Computed values

Compound & Space group & Functional & Calculated band gap [eV] \\
\hline
ScB$_2$N$_3$ & R32 & r2SCAN+rVV10 & 0.00 \\